Calculated properties

tetradymite-type Sb₂SeTe₂ (R-3m), atomically thin sheet, 1L by DFT-HSE06 -> electron affinity 4.11 eV
LiS₂Sb (C2/c), (001) surface plane, 5.5 Å slab by DFT-PBEsol -> ionization energy 4.74 eV
GaTe, Ga_Te⁰ defect in a sheet, 36-atom supercell, Te-rich conditions by DFT-PBE -> formation energy 2.83 eV
C₃N₃Nb₅Ti (Cm) by PET-OMat-S (machine-learned potential) -> B0 276 GPa
N₅Sc₄Y (C2/m), (100) surface plane, 18.8 Å slab by DFT-HSE06 -> electron affinity 3.15 eV
3C-CSi (F-43m), P_Si defect, substituted fraction x = 1/16 by PBE+D3(BJ) -> theoretical maximum bandgap in the neighbourhood of the Fermi energy 1.364 eV, theoretical E_LUMO − E_HOMO 0.000 eV [experiment: undoped CSi (3C, F-43m): band gap = 2.4 eV (300 K)]
HgMg₃S₃Se (P3m1), (11-20) surface plane, 8.3 Å slab by DFT-PBE -> nearest-neighbor distance averaged over all atoms 2.441 Å, slab thickness between the outermost nuclei 6.696 Å, minimum distance between any two atoms 2.372 Å
rutile-type O₂Si, (100) surface plane, 10.6 Å slab by RPBE (remark: doubtful: it includes the strain energy of another functional's geometry) -> surface energy per unit area 0.70 J/m2 [experiment: O2Si (amorphous): mean surface energy = 0.259 J/m² (296 K, surface enthalpy, dried precipitated silica gel, heat of solution calorimetry)]
BaFeO₃ (Pm-3m) by DFT-r2SCAN -> second-order elastic constant C44 123.8 GPa, largest local spin magnetic moment μ_spin 3.293 μB, Poisson's ratio (Hill) 0.245, polycrystalline longitudinal elastic wave velocity vl 6.676 km s⁻¹, polycrystalline transverse sound velocity 3.881 km s⁻¹, elastic Debye temperature θD 556.5 K
BrNSr₂ (R-3m), C_N defect, substituted fraction x = 1/7 by DFT-PBE -> substitution energy 3.48 eV
NiPdV (Imm2), (110) surface plane, 10.8 Å slab by DFT-PBEsol -> theoretical Eg 0.00 eV
RuRhAgAl (F-43m), (110) surface, 8.7 Å film by DFT-PBE -> nearest-neighbor distance averaged over all atoms 2.597 Å, slab thickness between the outermost nuclei 8.111 Å, minimum distance between any two atoms 2.520 Å
AlInPSb (R3m), (11-20) surface plane, 10.7 Å slab by HSE06@PBE -> theoretical Eg 1.39 eV
4H-Ag, V_Ag⁰ defect (site 2 of 2), supercell size: 36 atoms, reference: pure elements by WC (remark: doubtful: it includes the strain energy of another functional's geometry) -> formation energy 1.15 eV
InNbO₄ (P2/c), Sn_Nb defect, substituted fraction x = 1/4 by DFT-r2SCAN -> total spin moment per cell 1 μB, largest local spin magnetic moment μ_spin 0.230 μB
AlBP2 (R3m), neutral B vacancy, 28-atom cell by DFT-PBEsol -> mean radial displacement of the defect's first coordination shell (positive outward) -0.299 Å, max. displacement of host atoms 1.731 Å